First-principles data

Calculations on electrons as charge carriers in monoclinic BaCuSi2P3 (P2_1/m) with HSE06+SOC yield a highest power factor over relaxation time (300 K) of 3.9 ×10¹⁰ W/(m K² s), a highest power factor over relaxation time (600 K) of 9.6 ×10¹⁰ W/(m K² s) and a highest power factor over relaxation time (900 K) of 16 ×10¹⁰ W/(m K² s).
Calculations on monoclinic Ba2AlGeP (P2_1/m) with r2SCAN and r2SCAN+rVV10 yield an electronic permittivity of 13.6, an ionic permittivity of 9.84, a refractive index of 3.68, a birefringence of 1.112, a reflectance below the gap of 0.328 and an electronic polarisability of 31.2 Å³ per formula unit.